First-principles data

Within optB86b-vdW on r2SCAN geometries, a neutral Al-site vacancy (V_Al) in RhAl (space group No. 221) (remark: not checked against measurements) is found to have a defect formation energy with the Al chemical potential set to bulk Al of 2.02 eV. an unsupported 8-cation-layer (011) slab cleaved from ferroelectric o-ZrO2 (Pca21) (P along c, adsorption of 2 OH⁻ on the P+ surface and 2 H⁺ on the P− surface per 38 Å²) was studied in one-shot HSE06 on r2SCAN+rVV10 orbitals and geometries (remark: not checked against measurements; includes the effect of the field from its faces' net charge; the bare film is only metastable; it may have no barrier to the lower form; only metastable), where its reaction energy relative to the bare film per pair of charges added to the surfaces, with uptake of H2O (negative if favorable) equals -1.345 eV.